DFT results

ZnInGaTe4 (space group C2), biaxially strained by +1.5% in the (001) plane / LAK (remark: doubtful) / electron effective mass 0.25 electron masses
alpha-NaOH (space group Cmcm) / WC / electron effective mass 0.49 electron masses
WTeO6 (space group I4/m) / DFT-PBE / electron effective mass 0.32 electron masses
Zn5S3Se2 (space group Cm) / DFT-PBEsol / electron effective mass 0.14 electron masses
cubic CsTlCl3 (space group Fm-3m), under uniaxial strain of +1.5% in the [111] direction / DFT (LDA) / electron effective mass 0.19 electron masses
nitratine (NaNO3), +1.5% equibiaxial strain in (11-20), other strain components zero / DFT (LDA) / electron effective mass 2.42 electron masses
In2SiGeO7 (space group Cm) / DFT-PBEsol / electron effective mass 0.30 electron masses
La2GeCl2 (space group R-3m) / LDA (VWN) / electron effective mass 0.34 electron masses